{"formula": "BaSr3Pd", "sg": "I4mm", "case": "(100) surface, 12.1 Å film", "xc": "BLYP", "mean density of states in a window of roughly ±0.2 eV centred on EF [states/eV per atom]": 0.585}
{"formula": "LaAuIn5", "sg": "P4/mmm", "case": "neutral La-on-Au antisite, 28-atom cell, from the pure elements", "xc": "HSE06", "remark": "doubtful: it includes the strain energy of another functional's geometry", "defect formation enthalpy ΔHf [eV]": 2.7}